Calculated properties

Task: estimate the r2SCAN on r2SCAN+rVV10 geometries result for a surface Hf atom (bonded to 6 O; 1.7 Å below the adsorbate-free surface's top heavy atom) beside intact adsorbed O3 on amino-functionalized (001) facet of monoclinic-phase HfO₂, carrying 3.8 NH₂ bridges and 3.8 OH bridges per nm² (adsorbate coverage of 0.95 per nm²) (remark: the surface is metastable, as it has a lower form; at best metastable, as a reacted form is lower; a bond of the surface opens).
Answer: ground-state Bader charge of Hf 2.61 e and final-state Bader charge of Hf, including the core-hole charge 2.74 e

Q: What does RPBE//r2SCAN+rVV10 give for the reaction Hf* + 4 F* + CH3CN(g) → Hf vacancy + HfF4(CH3CN)(g) at a top Hf atom (originally bonded to 6 F; already out on the surface, 6.3 Å from its lattice site) on fluorinated (-111) surface of monoclinic HfO₂ with 18.3 F atoms per nm² (surface: rebuilt, cell area: 1.31 nm²) (remark: not checked against measurements; the surface has many rebuilt forms, and lower ones may exist; the surface is metastable, as it has a lower form)?
A: The overall reaction energy, normalised to the number of atoms removed is 0.41 eV.

Q: What does CCSD(T)//ωB97X-D3(BJ) give for the gas-phase dissociative ionization e⁻ + MnCp(OH) → MnCp + OH⁺ + 2 e⁻ (remark: not checked against measurements)?
A: The thermodynamic threshold (T = 0 K) is 17.13 eV.

Q: What does r2SCAN+rVV10 give for a shorted metal-ferroelectric-metal structure of Pca2_1 HfO₂(001) with Ti-terminated TiN(111) as top and bottom electrodes (8 cation planes thick, rock-salt TiN strained to fit the film, abrupt single-domain model, polarization counted from cubic fluorite, with 1/2 O added and 1/2 H added for each outermost cation at its top interface, polarized away from the top interface) (remark: not checked against measurements)?
A: The out-of-plane zero-field polarization of the structure at the film center, relative to cubic fluorite is 55.5 μC cm⁻², the electric displacement D at the film center is 55.9 μC cm⁻², the out-of-plane strain at the film centre with respect to bulk constrained to the same in-plane lattice is -0.1 % and the bulk value of the average out-of-plane cation–anion polar shift is 0.29 angstrom.

Task: estimate the harmonic transition-state theory on rev-vdW-DF2 result for the reaction (Cp)* → cyclo[CCHCHCHCH]* + H* on Al-terminated RuAl(100) precovered with 3.7 I per nm² (supercell area of 1.07 nm²) (remark: this method missed its lab check on clean surfaces' barriers).
Answer: log10 k_fwd (s⁻¹) at 200 °C -7.7, log10 k_fwd (s⁻¹) at 300 °C -4.1, log10 k_fwd (s⁻¹) at 400 °C -1.6 and log10 of the reverse reaction rate per site in s⁻¹ at unit coverages and 300 °C 0.4

Q: What does DFT-HSE06 give for Co on Y's site in cubic Y2O3 [Ia-3] (on the Y site with 6 O neighbours at a mean 2.28 Å, net spin 3 μB at charge +1 and 4 μB at charge 0, in a metastable form at charge +1) (remark: the same atoms are lower as another defect; the host also self-traps holes; such energies were too low in their lab check)?
A: The E_opt (vertical), hole photoionization to the valence band from charge +1 is 1.91 eV.

Q: What does DD-r2SCAN give for a sulfur-for-arsenic substitution neighboring a gallium vacancy defect in GaAs (most stable configuration of each charge state)?
A: The charge-state -2 relaxation volume, Fermi level pinned to the valence band edge is -16.2 Å3, the relaxation volume (charge state -2, electron reservoir at the CBM) is -52.7 Å3, the sensitivity of the defect formation energy to biaxial tensile strain in the (001) plane, charge state -2, electron chemical potential at the VBM is 87 meV/%, the rate of change of the formation energy with uniaxial-stress tensile strain along [110], q = -2, Fermi energy at the valence band edge, lowest value over orientations is 36 meV/% and the strain coefficient of the formation energy (tension positive) for uniaxial loading along [110] with free lateral relaxation, most positive over orientations, charge -2, Fermi level at EV is 50 meV/%.

Task: estimate the DFT-r2SCAN result for an extra Rh atom in amorphous Al2SiO5 (charge +1, mean over cells' lowest sites) (remark: a learned potential made the glass).
Answer: electrons lost by Rh according to Bader charge analysis 0.59 e and total spin magnetic moment 1 μB

Task: estimate the rev-vdW-DF2 result for the reaction SiI3OCH(CH3)2* → SiI2OCH(CH3)2* + I* on Si/Ti-terminated Ti5Si3(0001) (remark: the program warned about an electronic state; it probably has a faster way to split).
Answer: silicon-iodine distance in the activated complex (bond being broken) 3.34 angstrom, transition-state imaginary-mode wavenumber with immobile slab atoms, sign dropped 61 cm-1, total net Bader charge of the adsorbed species in the TS geometry -1.16 e and ZPE difference between transition state and initial state -0.01 eV

Task: estimate the DFT-r2SCAN result for an extra Ag atom in amorphous ZrB2 (relaxed from the largest voids, mean over sites) (remark: a learned potential made the glass).
Answer: Bader partial charge of silver at the transition state of the lowest-activation-energy hop -0.41 e, Bader volume of Ag at the saddle point of the lowest-barrier hop 18.3 Å3, μ(Ag) at the saddle point, lowest-barrier hop 0 μB and d_min(Ag–X), X = any atom, at the lowest-energy-barrier saddle point 2.16 angstrom

Task: estimate the r2SCAN (VASP) result for Li interstitial at the (111) coherent twin boundary in Si [Fd-3m, No. 227] (q = +1, with respect to the lowest-energy site in the bulk) (remark: not checked against measurements).
Answer: site energy ΔE for 6-fold Si coordination, 0.0 Å from the central plane of the planar defect -0.133 eV, site energy ΔE for 4-fold Si coordination, 2.8 Å from the central plane of the planar defect -0.014 eV, site energy ΔE for 4-fold Si coordination, 3.5 Å from the central plane of the planar defect -0.009 eV and site energy ΔE for 6-fold Si coordination, 4.7 Å from the central plane of the planar defect 0.679 eV

Task: estimate the r2SCAN+rVV10 result for co-substituted antipolar Pbca-HfO₂ with La at a cation fraction of 3.12% and H at an anion fraction of 1.56% (zero external stress, random alloy modelled by one Hf₃₁LaO₆₃H SQS).
Answer: effective coordination number of La 7.0, average bond distance of La to its bonded neighbors 2.356 angstrom, effective coordination number of Hf 6.8, average bond distance of Hf to its bonded neighbors 2.134 angstrom, effective coordination number of O 3.4 and average bond distance of O to its bonded neighbors 2.135 angstrom

Q: What does DFT-HSE06 give for V_O near the a-SiO₂/β-Ga₂O₃(-201) interface (1.0 Å into the β-Ga2O3 from interface 1, at a site bonded to 3 Ga + 1 Si) (remark: one site in one model)?
A: The integrated spin density in charge state +1 is 1 μB, the closest Ga–Ga distance across the vacancy at charge +1 is 3.12 angstrom and the largest atomic Hirshfeld spin population, on Ga, charge state +1 is 0.28 μB.

Task: estimate the LAK on r2SCAN geometries result for V-substituted 4H-SiC (P63mc, 2.78% of C atoms replaced, dopant density 1.3×10²¹ cm⁻³) (periodic array of neutral dopants, hexagonal site beside 4 Si, at the undoped r2SCAN lattice, site symmetry m, no SOC) (remark: not checked against measurements; another form is close in energy, and other methods may prefer it).
Answer: computed mean energy of the third-lowest minority-spin impurity band in the gap (above the valence band edge) 1.93 eV, computed bottom of the third-lowest minority-spin impurity band in the gap (above the valence band edge) 1.86 eV, computed top of the third-lowest minority-spin impurity band in the gap (above the valence band edge) 1.99 eV, filling of the third-lowest minority-spin impurity band in the gap 100 %, share on V of the third-lowest minority-spin impurity band in the gap 59 % and share on V's neighbors of the third-lowest minority-spin impurity band in the gap 15 %

Task: estimate the ωB97M-V/C-PCM//B3LYP-D4 result for the breaking of the gallium–oxygen bond by HF in water in the Ga(OH)₂(H₂O)–OSn(OH)₃ cluster model of indium, gallium, zinc or tin oxide (for example IGZO or ITO) (3 additional explicit H₂O, etchant at 1 mol L⁻¹, path starting with binding of the new group at the metal center) (remark: this method missed its lab check; includes the metal's uptake of water; the metal may hold too few waters; forms with a further bridge, which can be much lower, were left out).
Answer: free energy of the pre-reaction complex with respect to the isolated reactants at 25 °C -79.6 kJ mol⁻¹, ΔG‡(TS1) relative to separated reactants (Ga–F formation + 3 H transfers, 25 °C) -62.6 kJ mol⁻¹, G_rel of the intermediate after coordination of a new non-water ligand to the metal and before bond cleavage (25 °C, reference: separated reactants) -103.3 kJ mol⁻¹, Gibbs free energy of TS2 (Ga–O bond cleavage) relative to the separated reactants at 25 °C -68.6 kJ mol⁻¹ and product-complex free energy at 25 °C, referenced to the free reactants -78.2 kJ mol⁻¹

Task: estimate the TASK on r2SCAN geometries result for heavily germanium-doped BP (F-43m, 2.7×10²¹ dopant atoms/cm³ on 6.25% of the boron sites) (neutral dopants in a periodic supercell, undoped r2SCAN lattice parameters, without SOC) (remark: the same calculation in HSE06 missed its lab check).
Answer: electron Drude effective mass 0.411 m_e and bare plasma energy 3.00 eV

Q: What does CCSD(T)//ωB97X-D3(BJ) give for the gas-phase ion-pair formation e⁻ + ScCl3(SMe2) → ScCl3⁻ + Me2S⁺ + e⁻ (remark: not checked against measurements)?
A: The thermodynamic threshold (T = 0 K) is 8.32 eV.

Q: What does DFT-PBEsol give for the band of the bend of OH bonded to Si (mixed with the Si-O stretch of OH bonded to Si; motion of the slab's own bonds; the higher in wavenumber of 2 such; 3 modes per cell) at the reacting site before the step O-SiMe3* + Si2Cl6 → O-Si(SiCl3)Cl2* + SiMe3Cl (earlier: SiMe3(NMe2) binds at O-H and loses NMe2 as HNMe2; SiCl3 = trichlorosilyl) on α-cristobalite SiO2(101) with 4.9 single silanols per nm² (1.6 nm² cell) (remark: not checked against measurements; rough, from few k-points)?
A: The in-plane IR intensity per cell (x + y) is 270 km/mol.

Q: What does DFT (LDA) give for Ba-substituted polar orthorhombic Hf₀.₂₅Zr₀.₇₅O₂ with Ba on 3.12% of cation sites and 1.56% of the O sites vacant to compensate it (zero external stress, random alloy modelled by one Zr₂₄Hf₇BaO₆₃ SQS) (remark: not checked against measurements)?
A: The lattice constant a is 5.225 angstrom, the lattice constant b is 5.008 angstrom and the unit-cell parameter c is 5.049 angstrom.

Task: estimate the r2SCAN+rVV10 result for a short-circuited Mo(110)/Hf₀.₅Zr₀.₅O₂(001)/Mo(110) capacitor with a polar Pca2_1 film (8 cation planes thick, ordered alloy, bcc Mo strained to fit the film, abrupt single-domain model, polarization counted from cubic fluorite, with Nb in place of the metal of the electrode's first plane at its top interface, polarized away from the top interface, planes counted from the interface that the polarization points away from) (remark: not checked against measurements).
Answer: DOS(EF) of cation plane 7 0.0094 per eV per cation and DOS(EF) of cation plane 8 0.18 per eV per cation

Task: estimate the r2SCAN molecular dynamics result for a recoiling P atom in GaP [F-43m] (bonded to 4 Ga, 144-atom cell at 0 K, kicked along [1 0.08 0.09], 55° from pointing at a bonded neighbour, on a line that passes 1.4 Å from the Ga atom 4.3 Å ahead).
Answer: max. PKA displacement (E_PKA = 6.91 eV) 1.43 angstrom, max. PKA displacement (E_PKA = 9.95 eV) 2.27 angstrom, max. PKA displacement (E_PKA = 11.9 eV) 2.71 angstrom, max. PKA displacement (E_PKA = 14.3 eV) 3.01 angstrom, max. PKA displacement (E_PKA = 15.7 eV) 5.00 angstrom and max. PKA displacement (E_PKA = 17.2 eV) 5.33 angstrom

Task: estimate the PBE0-D3(BJ)//ωB97X-D3(BJ) result for the gas-phase dissociative electron attachment e⁻ + Sc(NH2)(NEtMe)2 → Sc(NH2)(NEtMe) + NEtMe⁻ (remark: not checked against measurements).
Answer: thermodynamic threshold (T = 0 K) 3.07 eV

Q: What does HSE06-D3(BJ)//r2SCAN+rVV10 give for the reaction H2S(g) → SH* + H* (dissociative adsorption; SH goes to the Ga atom and H to the Sb atom) at two bonded surface atoms (bare Ga and bare Sb) on bare GaSb(110) (1.58 nm² supercell) (remark: not checked against measurements)?
A: The precursor-state adsorption energy before reaction (negative = bound) is -0.89 eV and the reaction energy from separated reactants to product is -0.88 eV.

Task: estimate the HSE06 on r2SCAN geometries result for Se_Ge at a Lomer edge dislocation in Ge [Fd-3m, No. 227] (Burgers vector 1/2⟨110⟩, line along ⟨110⟩, glide plane (001), core structure: 5/7 ring, one defect per 16.1 Å of line) (remark: the same calculation in r2SCAN missed its lab check in Si; may be much too strong, as the cell's other dislocations add to the shear; an electronic state is unsure; the crystal between the cell's cores is strongly sheared).
Answer: binding energy to the dislocation in charge state +2 (positive = attractive) 0.73 eV and binding energy to the dislocation in charge state 0 (positive = attractive) 1.44 eV

Q: What does LAK on r2SCAN geometries give for bulk AlP (F-43m) in which 3.12% of the aluminum sites are occupied by tin (impurity density 7.6×10²⁰ cm⁻³) (neutral dopants in a periodic supercell, undoped r2SCAN lattice parameters, without SOC) (remark: not checked against measurements)?
A: The electron Fermi energy (EF − Ec) with the donors replaced by host atoms and their electrons compensated by jellium is 0.324 eV.

Task: estimate the r2SCAN-D4/SMD//B3LYP-D4 with no outer waters and a literature proton hydration energy result for the acid ionization [Sn(C₂H₄NO₂)(OH)₃(H₂O)](aq) ⇌ H⁺(aq) + [Sn(C₂H₄NO₂)(OH)₄]⁻(aq) (ligand, in any protonation state: glycinate) (remark: the same calculation in ωB97M-V/SMD missed its lab check; the method's mean absolute error on like measurements is 4.0 log units).
Answer: pK_a at 25 °C 5.0

Q: What does LAK on r2SCAN geometries give for an H atom (neighbours Zn at 1.77 Å (which has 3 O), In at 2.00 Å (5 O); nearest O at 2.85 and 2.88 Å) at an O vacancy holding one H (charge +1; as H on metal; the missing O was bonded to 1 In and 3 Zn; nearest metals Zn at 2.0 Å, In at 2.2 Å, Zn at 2.3 Å, In at 3.0 Å and Zn at 3.1 Å) in amorphous InZnO_x (In/Zn = 1/1) (remark: such values missed their lab check, which had only other elements; a learned potential made the glass; includes a lasting rearrangement of the glass)?
A: The C_Q(²H) is 0.039 MHz and the quadrupole asymmetry parameter η is 0.47.

Q: What does DFT-HSE06 give for Li on Ga's site next to interstitial Li in wurtzite GaN [P63mc] (in its lowest form at each charge) (remark: not checked against measurements)?
A: The (0/-1) charge transition level above the VBM at -1.5% hydrostatic volume change is 0.570 eV, the (0/-1) charge transition level above the VBM at +1.5% hydrostatic volume change is 0.636 eV, the thermodynamic transition level ε(0/-1) relative to the valence band maximum under -2% biaxial strain in the (001) plane is 0.445 eV, the thermodynamic transition level ε(0/-1) relative to the valence band maximum under +2% biaxial strain in the (001) plane is 0.604 eV, the (0/-1) charge transition level above the VBM at -1% strain under uniaxial stress along [100], most favorable defect orientation is 0.539 eV and the (0/-1) charge transition level above the VBM at +1% strain under uniaxial stress along [100], most favorable defect orientation is 0.591 eV.

Task: estimate the DFT (LDA) result for perovskite CaTiO3 with 1 Na for Ca and 1 Ta for Ti in 8 formula units (one quasi-random cell, stress-free, space group P1, pseudocubic axes a ≤ b ≤ c) (remark: not checked against measurements).
Answer: a 3.771 angstrom, lattice parameter b 3.781 angstrom, c-axis length 3.785 angstrom and cell volume per formula unit 53.96 Å3

Task: estimate the HSE06 (partly with r2SCAN force constants) + T-matrix result for a chlorine-for-oxygen substitution in tetragonal rutile SnO₂ (charge state +1) (remark: not checked against measurements; the defect's scattering is probably a little low; a charged defect's resonance can depend on the cell's size; rough, as an atom is too loosely held to be harmonic).
Answer: ν_res, lowest resonant scattering frequency of phonons, sharp or broad, from phase shifts 0.14 THz

Task: estimate the HSE06 on r2SCAN geometries result for an O atom (bonded to 2 Ga and 1 Zn; 2.99 Å from the defect) at interstitial H (charge -1; as H on metal; nearest metals Ga at 1.6 Å, Zn at 2.5 Å, Zn at 3.0 Å, Zn at 3.1 Å and Zn at 3.2 Å) in amorphous GaZnO_x (Ga/Zn = 2/1) (remark: such values missed their lab check; a learned potential made the glass; usually not the lowest form at this charge).
Answer: electric quadrupole coupling constant C_Q of the O-17 nucleus 6.00 MHz

Task: estimate the DD-r2SCAN result for a copper-for-hafnium substitution in hafnon (HfSiO₄) (spin-polarized, total moment 3 μB at charge state 0 and 2 μB at charge state -1) (remark: the same atoms are lower as another defect; the spin is unsure; such values missed their lab check).
Answer: emission FWHM at 0 K for electron capture in charge state 0 0.63 eV and PL FWHM (0 K, hole capture, initial charge -1) 0.46 eV